Simulation summary

LaAgZnAs2 (space group P3m1) by r2SCAN+rVV10 -> volume per atom 22.5 A^3/atom